First-principles data

| Compound | System | Theory | Remark | Result |
|---|---|---|---|---|
| HCl* + * → Cl* + H* on Mo(110), with * a surface site | - | rev-vdW-DF2 | not checked against measurements | ΔE of reaction with adsorbates at infinite separation -2.49 eV |
| CH2CCCHCHCHCO(a) → CH2CCCHCHCHC(a) + O(a) on the Rh(211) facet | - | optB88-vdW//rev-vdW-DF2 | not checked against measurements | ΔE of reaction with adsorbates at infinite separation -0.43 eV |
| splitting of adsorbed CH3C(CH)CH into adsorbed CH2C(CH)CH and one hydrogen adatom on the silicon-terminated (10-11) plane of hexagonal MoSi2 | - | r2SCAN+rVV10//rev-vdW-DF2 | not checked against measurements | ΔE of reaction with adsorbates at infinite separation 0.19 eV |
| H atom transfer from adsorbed SiH2I2 to the Si-terminated NiSi2(111) surface, leaving SiHI2* | - | optB88-vdW//rev-vdW-DF2 | not checked against measurements | ΔE of reaction with adsorbates at infinite separation -0.87 eV |
| the reaction Al(CH3CH(CH2)CH3)3Cl* → Al(CH3CH(CH2)CH3)3* + Cl* on Al-terminated Al3Ta(110) | - | r2SCAN+rVV10//rev-vdW-DF2 | this method puts whole depositions too far uphill | ΔE of reaction with adsorbates at infinite separation 0.09 eV |
| HCl_ads + O_ads -> OH_ads + Cl_ads on TaSi2(10-12) (Si-terminated) | - | RPBE//rev-vdW-DF2 | not checked against measurements; the surface itself rearranges | ΔE of reaction with adsorbates at infinite separation -0.59 eV |
| the reaction (EtCp)* → cyclo[C(CH2CH2)CHCHCHCH]* + H* on Ru(10-11) | - | RPBE//rev-vdW-DF2 | not checked against measurements | ΔE of reaction with adsorbates at infinite separation -0.12 eV |
| Si(100)-(2×1):Cl with one Cl per dimer atom | reaction Mo(CO)6 → Mo(CO)5* + CO, 1.18 nm² of surface per supercell | r2SCAN+rVV10 | not checked against measurements | adsorbed-product state energy with respect to the isolated reactants 0.85 eV; energy of the separated products relative to the separated reactants 0.99 eV; ΔE_des (gaseous product) 0.13 eV |